Q: What does LAK on r2SCAN geometries give for an O atom (bonded to 2 In, 1 Ga and 1 Zn at 1.88 to 2.23 Å) in non-crystalline InGaZnO4 (quenched structure 2, no defects) (remark: such values missed their lab check; a learned potential made the glass)?
A: The ¹⁷O QCC (C_Q) is -2.14 MHz.